Q: What does MACE-MPA-0 (machine-learned potential) give for Ba2SrInGaSn2 [#1]?
A: The K_0 is 27 GPa.